Simulation summary

| Formula | Case | Theory | Remark | Thermodynamic transition level ε(+2/0) referenced to the valence band maximum of monoclinic HfO2 [eV] |
|---|---|---|---|---|
| an O vacancy near the interface of monoclinic HfO2(001) on amorphous SiO2 | 3.5 Å into the amorphous SiO2 from interface 2, at a site bonded to 2 Si | TASK | one site in one model; includes a wider rearrangement of the stack; the same calculation in HSE06 missed its lab check | 1.43 |